First-principles data

- c-CCHCH2CHCHCHCH2CH/Rh(111): rev-vdW-DF2 shortest C-Rh distance (adsorbate C, surface Rh) 2.06 Å, longest C–C bond in the adsorbed species 1.53 Å